the Hf4CuP(101) surface (P4/mcc, no. 124) (thickness t = 6.0 Å) was studied in DFT-r2SCAN, where its density of states within about 0.2 eV of the Fermi level equals 0.973 states/eV per atom. the AuCu5(100) surface (Cmmm, no. 65) (thickness t = 11.0 Å) was studied in DFT-HSE06, where its density of states within about 0.2 eV of the Fermi level equals 0.217 states/eV per atom. The (0001) surface of Ti4Nb3Pt2 (P-3m1) (8.4 Å film) was studied in AM05, where its density of states within about 0.2 eV of the Fermi level equals 1.827 states/eV per atom. MgPtIn (F-43m, no. 216) was studied in DFT-HSE06, where its density of states within about 0.2 eV of the Fermi level equals 0.388 states/eV per atom and its mean Fermi velocity equals 10.49 10⁵ m/s. Within mTASK, a (001) film of Pd3AuSn (about 9 Å thick (on the ordered crystal's own axes)) is found to have a density of states within about 0.2 eV of the Fermi level of 0.411 states/eV per atom. The (001) surface of SrGa2Al (Pnma) (17.2 Å film) was studied in DFT-r2SCAN, where its density of states within about 0.2 eV of the Fermi level equals 0.278 states/eV per atom. the LaNiGe(100) surface (P4/nmm, no. 129) (thickness t = 6.3 Å) was studied in BLYP, where its density of states within about 0.2 eV of the Fermi level equals 1.028 states/eV per atom. Within DFT-PBEsol, the SrCa2Au(110) surface (P4mm, no. 99) (thickness t = 10.6 Å) is found to have a density of states within about 0.2 eV of the Fermi level of 0.893 states/eV per atom. A sheet of ordered Hf0.6Ti0.4Se1.6Te0.4 (Cm, no. 8) (2 ML) was studied in TASK, where its density of states within about 0.2 eV of the Fermi level equals 0.167 states/eV per atom. Within DFT-PBEsol, the YScPd(10-10) surface (P-62m, no. 189) (thickness t = 6.1 Å) is found to have a density of states within about 0.2 eV of the Fermi level of 1.794 states/eV per atom. A (0001) film of MoRu2 (around 13 Å in thickness) was studied in DFT-HSE06, where its density of states within about 0.2 eV of the Fermi level equals 0.753 states/eV per atom. the Pd2AgZn6(10-10) surface (P-62m, no. 189) (thickness t = 19.2 Å) was studied in vdW-DF-C09, where its density of states within about 0.2 eV of the Fermi level equals 0.319 states/eV per atom. Within r2SCAN+SOC, the AuPd2InSn2(10-10) surface (P-3m1, no. 164) (thickness t = 15.9 Å) is found to have a density of states within about 0.2 eV of the Fermi level of 0.449 states/eV per atom. Within DFT-PBEsol, Ag2Cu7 (I4/mmm) is found to have a density of states within about 0.2 eV of the Fermi level of 0.301 states/eV per atom. the CaMgPt2Al2(10-10) surface (P-3m1, no. 164) (thickness t = 11.4 Å) was studied in DFT-PBEsol (remark: doubtful), where its density of states within about 0.2 eV of the Fermi level equals 0.490 states/eV per atom. A (10-10) film of NiGe (about 10 Å thick, with Pd for the outermost Ni) was studied in DFT-PBEsol, where its density of states within about 0.2 eV of the Fermi level equals 0.584 states/eV per atom. A sheet of FeCuO (P4/nmm, no. 129) (1 monolayer) was studied in optB86b-vdW (remark: not the ground state), where its density of states within about 0.2 eV of the Fermi level equals 0.790 states/eV per atom, its spin polarisation near the Fermi level equals -53.65 % and its largest spin moment on one atom equals 3.014 μB. the LaRhGa(11-20) surface (P63/mmc, no. 194) (thickness t = 8.7 Å) was studied in r2SCAN+SOC, where its density of states within about 0.2 eV of the Fermi level equals 0.699 states/eV per atom. Within DFT-r2SCAN, the Au5Zn4Ge(110) surface (P4/mmm, no. 123) (thickness t = 4.5 Å) (remark: doubtful) is found to have a density of states within about 0.2 eV of the Fermi level of 0.296 states/eV per atom. Within GAM, the (100) surface of ZrNbGa (P4/nmm) (3.8 Å film) is found to have a density of states within about 0.2 eV of the Fermi level of 1.294 states/eV per atom. MnGeTe3 (R-3, no. 148) was studied in rVV10, where its density of states within about 0.2 eV of the Fermi level equals 0.459 states/eV per atom, its spin polarisation near the Fermi level equals 53.34 %, its shear modulus (Hill average) equals 13.98 GPa, its Young's modulus (Hill average) equals 36.61 GPa, its elastic constant C11 equals 77.82 GPa and its elastic constant C12 equals 26.68 GPa. the Y6PtZn5(010) surface (Cmmm, no. 65) (thickness t = 7.4 Å) was studied in r2SCAN+SOC, where its density of states within about 0.2 eV of the Fermi level equals 0.848 states/eV per atom. Within rVV10, a (100) film of ruthenium diboride (around 10 Å in thickness) is found to have a density of states within about 0.2 eV of the Fermi level of 0.284 states/eV per atom. Within DFT (LDA), the (100) surface of CaRuSn (P4/nmm) (6.8 Å film) is found to have a density of states within about 0.2 eV of the Fermi level of 0.757 states/eV per atom.